Simulation summary

Calculations on Li2SbSc in #123 (on the lattice of ScAg2Sb) with OFR2 yield a calculated band-gap energy of 0.00 eV. Calculations on AsCuN2 in #122 with GAM yield a volume per atom of 11.8 Å³/atom. Calculations on LiNSeTh in #166 with r2SCAN+D4 yield a calculated band-gap energy of 2.06 eV. Calculations on Al2NiRuTi2 in #187 with HISS yield an average DOS within approximately ±0.2 eV of the Fermi level of 0.425 states/eV per atom.